| Compound | Space group | System | Functional | Remark | Result |
|---|---|---|---|---|---|
| GaAs (gallium arsenide) | #216 | substitutional Si on the As site at the Ga core of the vacancy Frank partial, (111) stacking fault bounded by a 1/3⟨111⟩ partial running along ⟨110⟩, minimum-energy core found, linear defect density 1 per 16.0 Å | DFT-r2SCAN | this method missed its lab check in Si; includes the potential of a charged line, which depends on the cell | binding energy to the dislocation (positive if they attract, charge -1) 0.24 eV |
| SiC | #216 | Si substituting for C at the core of the Si-core 90° Shockley partial, Burgers vector 1/6⟨112⟩, line along ⟨110⟩, glide plane (111), core structure: glide set, with the double-period reconstruction, one defect per 12.3 Å of line | DFT-r2SCAN | this method missed its lab check in Si | binding energy to the dislocation (positive if they attract, charge 0) 2.34 eV |
| GaSb | F-43m | O on Sb's site at the Ga core of the 90° Shockley partial, Burgers vector 1/6⟨112⟩, line along ⟨110⟩, glide plane (111), core structure: glide set, with the double-period reconstruction, one defect per 17.3 Å of line | DFT-r2SCAN | this method missed its lab check in Si; includes the potential of a charged line, which depends on the cell | binding energy to the dislocation (positive if they attract, Fermi level 0.07 eV above the valence band) 1.10 eV; binding energy to the dislocation (positive if they attract, Fermi level 0.37 eV above the valence band) 1.02 eV |
| InP (indium phosphide) | #216 | P-site N at the 90° In-core Shockley partial, Burgers vector 1/6⟨112⟩, line along ⟨110⟩, glide plane (111), core structure: glide set, with the double-period reconstruction, one defect per 16.7 Å of line | dielectric-dependent r²SCAN hybrid on r²SCAN geometries | the same calculation in r2SCAN missed its lab check in Si | binding energy to the dislocation (positive if they attract, charge 0) 0.46 eV |